Computed values

| crystal | symmetry | case | functional | remark | result |
|---|---|---|---|---|---|
| monoclinic HfO2 | - | complex formed by strontium on the hafnium site and tungsten on the hafnium site, lowest-energy structure taken separately for each charge | r²SCAN | not checked against measurements | transition level ε(−1/0) measured from the VBM 2.72 eV; pressure coefficient of the (0/-1) charge transition level with respect to the valence band edge 6 meV/GPa; pressure coefficient of the energy separation from the (0/-1) level up to the CBM -1 meV/GPa |
| α-GaN | - | complex formed by boron on the gallium site and a lithium interstitial, charge +1, Cs symmetry, local vibrational mode: the 9th highest of 9, in a phonon gap | r²SCAN | its lab check passed, but had no case like this | harmonic frequency 376 cm^-1; harmonic vibrational wavenumber after ⁷Li → ⁶Li substitution of the defect Li atom 379 cm^-1; harmonic local-mode frequency with boron-10 substituted for the defect's boron-11 atom 379 cm^-1 |
| SrF2 (111) | - | ligand transfer F* + Hacac → acac* + HF, which hands acac to a top Sr atom (originally bonded to 7 F), 1.29 nm² supercell | RPBE//r2SCAN+rVV10 | r2SCAN+rVV10 missed its lab check on barriers; a lower path may exist; the saddle may be that of another motion | activation energy from the adsorbed state 0.97 eV; transition-state energy vs. reactants at infinite separation 1.08 eV; transition-state energy relative to the adsorbed products 0.09 eV; overall activation energy with desorption included, taken as the largest climb from any state to a later one 1.18 eV |
| ceria (CeO2) | - | nickel interstitial | r2SCAN with HSE06 band edges | a lower state may be missing; a charge may not be stable; less sure for a partly filled d or f shell; r2SCAN misplaces the host's 4f levels; the host's gap may be too narrow | transition level ε(0/+1) measured from the VBM 3.15 eV; transition level ε(0/+1) measured down from the CBM 0.48 eV |
| interstitial carbon close to the interface of Al2O3 with the (0001) face of 4H-SiC | - | 0.7 Å into the amorphous Al2O3 from interface 1, the Si face, (0001), of 4H-SiC against Al2O3, bonded to 1 C + 3 Si at charge +2, bonded to 4 Si at charge -2 | TASK | one site in one model; a metastable level in HSE06; includes a wider rearrangement of the stack; its depth differs with its charge; the same calculation in HSE06 missed its lab check | E(+2/+1) − EV in terms of the 4H-SiC valence band edge 2.48 eV |
| interstitial H in a non-crystalline In-Sn-Zn mixed oxide (In:Sn:Zn = 4:1:1 by moles of metal) | - | charge: -1, species: hydroxyl, metal neighbors of O: Sn 2.20 Å, Zn 2.21 Å, In 2.33 Å, H to next O: 2.1 Å | r²SCAN | a learned potential made the glass; this method's wavenumbers just missed their lab check | harmonic O-H stretching frequency 3542 cm^-1; r(O–H) 0.976 Å; Bader atomic charge of H 0.59 e |
| extra oxygen atom in an interstitial position near the boundary between Al2O3 (amorphous) and In2O3(001) (bixbyite) | - | 0.0 Å into the amorphous Al2O3 from interface 2, bonded to 1 Al + 1 In + 1 O at charge +2, bonded to 4 In at charge -2 | HISS | one site in one model; not converged with the cell's size; the same calculation in HSE06 missed its lab check | effective correlation energy U_eff at charge state +1 -0.85 eV |
| Ti2AlN | P63/mmc | B trapped at a vacancy of N, B next to 6 Ti, including the vacancy's formation, B taken from α-rhombohedral B, removed N referred to the pure element | PBEsol on rescaled r2SCAN geometries | not checked against measurements | dissolution energy neglecting zero-point vibrations 3.14 eV |
| Ru/Pt(111) (single adatom, 3% biaxial tensile strain) | - | - | GGA-PBEsol | not checked against measurements | Ea for hopping along the fast-diffusion direction 0.515 eV; barrier for replacement of a surface-layer atom by the adatom (exchange process) 0.669 eV |
| subsurface interstitial H beneath the Mo/Si-terminated tetragonal MoSi2(110) surface | - | least strongly bound atom of the H adlayer (9.3 nm⁻², 5 per cell), lowest-energy site at a depth of up to 2.15 Å, other adatoms remaining on the surface | rev-vdW-DF2 | this method missed its lab check on pure metals; reference state: metastable, as a structure with two adatoms bonded lies lower | relative energy (on-surface hydrogen taken as zero) 1.06 eV |
| a Se vacancy with added H near the interface of amorphous Al2O3 on monolayer WSe2 | - | 1.6 Å into the monolayer WSe2 from interface 1 | HISS | one site in one model; shallow levels aren't counted; the passivant doesn't stay bonded at the defect; includes a wider rearrangement of the stack; the defect moves or rebonds away from this site; its depth differs with its charge | energetically favored charge state with EF at the top of the valence band of monolayer WSe2 1 e; equilibrium charge state (EF at the 1L-WSe2 CBM) -1 e |
| amorphous InGaZnO4 cooled from the melt at 3 K/ps | - | O atom (of a hydroxyl; neighbours Ga at 1.95 Å (which has 5 O), In at 2.12 Å (6 O); H at 0.982 Å; 0.98 Å from the defect) at interstitial H (charge +1; as a hydroxyl; nearest metals Ga at 2.3 Å, Ga at 2.6 Å, In at 2.8 Å, Zn at 2.9 Å and In at 3.0 Å), 1 eV broadening applied, energy calibrant: measured ZnO peak | r2SCAN with a full core hole | such values missed their lab check; a learned potential made the glass; includes a lasting rearrangement of the glass | O K-edge XANES onset energy at σ = 0.25 Mb 533.43 eV; E_centroid (O K-edge XAS, 528–548 eV) 539.68 eV; O K-edge NEXAFS peak position (1st of 2) 535.5 eV; photon energy of O K-edge absorption peak 2 of 2 538.4 eV |
| solid Ti(C15H27N2)(C7H7) (C15H27N2 has SMILES CC(C)(C)c1nc(C(C)(C)C)c(C(C)(C)C)[n-]1, C7H7 has SMILES C1=CC=C[CH-]C=C1) | - | molecular solid, P21/c, 4 f.u. per primitive cell, assumed isostructural with the zirconium analogue | rev-vdW-DF2 | this method missed its lab check on differences between like compounds; this functional's sublimation energies depend on the pseudopotentials | static sublimation energy without vibrational contributions 127.8 kJ/mol; sublimation enthalpy at 298 K from the static energy with a −2RT correction 122.9 kJ/mol; energy required to separate the crystal into isolated molecules frozen at their crystal geometry 131.9 kJ/mol; single-molecule energy change on optimisation in vacuo from the solid-state geometry -4.1 kJ/mol |
| Ga vacancy with added H near the interface of amorphous SiO2 on β-Ga2O3(-201) | - | 2.5 Å into β-Ga2O3 from interface 1 | r²SCAN | one site in one model; shallow levels aren't counted; includes a wider rearrangement of the stack | favoured charge state q at EF = E_VBM of β-Ga2O3 2 e; stable charge state at EF = CBM of β-Ga2O3 -2 e |
| intermetallic AuAl2 | Fm-3m, No. 225 | suspended 1.16 nm diameter [110]-oriented nanowire, modeled as a periodic Al16Au9 cell of 25 atoms | r²SCAN | - | mean bond-length relaxation (d_relaxed − d_ideal)/d_ideal from the ideal cut -1.2 %; largest center-to-center distance between atoms across the nanowire 11.5 Å |
| defect-free freestanding 1H-MoTe2 monolayer with one He atom on it | - | sitting at its minimum in the opening | HSE06-D3(BJ) on r2SCAN+rVV10 geometries | - | total magnetic moment 2 Bohr magnetons; calculated band gap at Γ for a periodic sheet of 63 atoms 1.35 eV |
| Ru | P63/mmc | adsorbed atomic Br on the (0001) surface, unreconstructed, with the A step (close-packed, with a square microfacet), on the vicinal (01-19) surface with terraces 10.5 Å wide on average, between A and B steps in turn, one Br per 8.1 Å of step, with Br at the step, in an fcc hollow, bonded to 1 Ru of the step's edge and 2 Ru of the terrace | GGA-PBEsol | - | z − z(unrelaxed step edge) 1.95 Å; Δx from the unrelaxed step edge (+x towards the lower terrace) -1.43 Å; closest Br-Ru contact 2.55 Å |
| clean β-Si3N4(0001) surface | - | surface N atom (bonded to 2 Si, and to Zr of the adsorbate; 0.3 Å below the adsorbate-free surface's top heavy atom; one of 3 alike) beside intact adsorbed ZrCp(NMe2)3, at a coverage of 0.67/nm² | HSE06 ΔSCF on r2SCAN+rVV10 geometries | its lab check passed, but had no case like this; the surface is metastable, as it has a lower form; partly dissociated, with a bond stretched by over 18% | N 1s binding energy (referenced to the vacuum level of the adsorbate-free surface, calibrated to one measured line) 402.01 eV; binding energy offset of the nitrogen 1s photoemission peak from the substrate's own peak -0.65 eV |
| Ir(100) slab, initially bare, with I surface coverage of 13.6 atoms per square nanometre | - | reaction HI(g) → I(surface) + 1/2 H2(g), 1.18 nm² supercell | RPBE//r2SCAN+rVV10 | r2SCAN+rVV10 missed its lab check; a rebuilt layer, which a real surface needn't reach | integral reaction energy at this coverage, averaged from zero coverage -0.45 eV |
| C_Ga defect near the Al2O3-on-GaN(0001) interface | - | depth 1.3 Å in the GaN, Ga-polar (0001) face against Al2O3, interface 1 | HISS | one site in one model; the same calculation in HSE06 missed its lab check | thermodynamic charge transition level ε(+1/0) referenced to the GaN valence band maximum 3.00 eV |
| SiC (polytype 4H, P63mc) with 7.6×10²⁰ cm⁻³ of Pb impurities at 1.56% occupancy of the Si sublattice | - | dopants: neutral and periodic, site: hexagonal, neighbors: 4 C, lattice: undoped r2SCAN, site symmetry: 3m, SOC: off | LAK on r2SCAN geometries | not checked against measurements; another form is close in energy, and other methods may prefer it | doping-induced shift of the lowest sublevel of the split valence band edge -0.342 eV; spectral weight in the lowest-energy level arising from valence band edge splitting 10 %; shift of the second-lowest VBM sublevel (doped − undoped) 0.041 eV; spectral weight carried by the second-lowest component of the split valence band maximum 87 % |
| In2O3 with an amorphous structure | - | O atom (of a hydroxyl; neighbours In at 2.28 Å (which has 7 O), In at 2.35 Å (6 O), In at 2.58 Å (4 O); H at 0.967 Å; 0.97 Å from the defect) at interstitial H (charge -1; as a hydroxyl; nearest metals In at 2.6 Å, In at 2.7 Å, In at 2.7 Å, In at 2.9 Å and In at 2.9 Å) | r2SCAN ΔSCF | a learned potential made the glass; metals trap two of the electrons, and in HSE06 such forms are almost never as stable as charge +1; includes a lasting rearrangement of the glass; without the cell's charged background, about 0.2 eV higher per unit of positive charge | O 1s binding energy relative to the average for oxygen in the defect-free film 0.79 eV |
| Al(CH3O)(CH3)2/D0_23-ZrAl3(110) (Al-terminated) | - | - | rev-vdW-DF2 | this method missed its lab check on binding energies; some starts fell apart, so it may be short-lived | ΔG of adsorption at 200 °C and a pressure of 10 Pa, harmonic adsorbate model -0.48 eV; ΔG of adsorption at 300 °C and a pressure of 10 Pa, harmonic adsorbate model -0.19 eV; ΔG of adsorption at 400 °C and a pressure of 10 Pa, harmonic adsorbate model 0.10 eV |
| reaction ReF6(g) + SiH3N(CH3)2(g) → Re(N(CH3)2)F5(g) + SiH3F(g) (ligand exchange) | - | - | r2SCAN-D4//ωB97X-D3(BJ) | not checked against measurements; strong spin-orbit coupling is left out | ΔH_rxn at 298 K -155.9 kJ/mol |